DFT results

We ran r²SCAN on carbon on the oxygen site near the interface of a-Al₂O₃ on a-InGaZn₄O₇ (a-Al₂O₃ side of interface 1, d = 0.3 Å) (remark: one site in one model; includes a wider rearrangement of the stack; the same calculation in HSE06 missed its lab check) and found that its thermodynamic transition level ε(+4/+2) relative to the valence band maximum of amorphous InGaZn₄O₇ is 1.11 eV.

We ran HSE06 on Zn on Hf's site near the interface of amorphous HfO2 on amorphous InGaZn4O7 (5.9 Å into the amorphous HfO2 from interface 1, at a site bonded to 6 O) (remark: one site in one model; a metastable level; this method missed its lab check) and found that its thermodynamic transition level ε(-1/-2) relative to the valence band maximum of amorphous InGaZn₄O₇ is 1.34 eV, its separation between the amorphous InGaZn₄O₇ conduction-band edge and the -1/-2 trap level, EC − Et is 1.14 eV, its thermodynamic transition level ε(-1/-2) relative to the valence band maximum of amorphous HfO₂ is 1.21 eV and its separation between the amorphous HfO₂ conduction-band edge and the -1/-2 trap level, EC − Et is 4.34 eV.